a t-Hf0.5Zr0.5O2 (101) slab in vacuum (P42/nmc, 5 cation layers) (indexed on a 3.6 × 3.6 × 5.2 Å cell, Hf and Zr in alternate planes, with 4 × (O replaced by NH) on each face per 45 Å² cell) was studied in r2SCAN on r2SCAN+rVV10 geometries (remark: not checked against measurements; sensitive to the arrangement of H), where its magnitude of the vacuum potential step across the slab equals 0.03 eV.

Within r2SCAN+rVV10, an isolated ZnO(100) slab of 8 cation planes built from the B1 (Fm-3m) phase (2×2 cell, with 2 HF taken up on each face per 36 Å² cell) (remark: not checked against measurements; sensitive to the arrangement of H) is found to have a magnitude of the vacuum potential step across the slab of 0.01 eV and a change in ionization potential relative to the bare film (from the bulk VBM, averaged over both surfaces) of -1.01 eV.

a Pbcn ZrO2 (100) slab in vacuum (6 cation layers) (indexed on a 5.0 × 5.6 × 5.2 Å cell, with 1 HF taken up on each face per 29 Å² cell) was studied in r2SCAN+rVV10 (remark: not checked against measurements; the Pbcn crystal isn't quite a minimum; sensitive to the arrangement of H), where its magnitude of the vacuum potential step across the slab equals 0.00 eV.

a free-standing rutile (P42/mnm) GeO2(110) slab with 4 cation layers (2×1 cell, with 4 HF taken up on each face per 36 Å² cell) was studied in r2SCAN on r2SCAN+rVV10 geometries (remark: not checked against measurements; some molecules are loosely bound and turn easily; sensitive to the arrangement of H), where its magnitude of the vacuum potential step across the slab equals 0.01 eV.

Within PBEsol on r2SCAN+rVV10 geometries, a t-HfO2 (110) slab in vacuum (P42/nmc, 6 cation layers) (indexed on a 3.6 × 3.6 × 5.2 Å cell, with 1 NH3 taken up on each face per 26 Å² cell) (remark: not checked against measurements; it may have no barrier to the lower form; sensitive to the arrangement of H; only metastable) is found to have a magnitude of the vacuum potential step across the slab of 0.02 eV.

Within PBEsol on r2SCAN+rVV10 geometries, a free-standing (010) film of 10 cation layers cut from β (C2/m) Ga2O3 (indexed on a 12.2 × 3.0 × 5.8 Å cell, with 3 NH3 taken up on each face per 69 Å² cell) (remark: not checked against measurements; sensitive to the arrangement of H) is found to have a magnitude of the vacuum potential step across the slab of 0.00 eV.

Within PBEsol on r2SCAN+rVV10 geometries, an isolated MgO(100) slab of 8 cation planes built from the B1 (Fm-3m) phase (2×2 cell, with 4 HF taken up on each face per 35 Å² cell) (remark: not checked against measurements; sensitive to the arrangement of H) is found to have a magnitude of the vacuum potential step across the slab of 0.00 eV.

c-CeO2(110) (fluorite, Fm-3m, free-standing slab, 8 cation layers) (with 2 NH3 taken up on each face per 42 Å² cell) was studied in r2SCAN+rVV10 (remark: not checked against measurements; sensitive to the arrangement of H), where its magnitude of the vacuum potential step across the slab equals 0.01 eV and its change in ionization potential relative to the bare film (from the bulk VBM, averaged over both surfaces) equals -1.05 eV.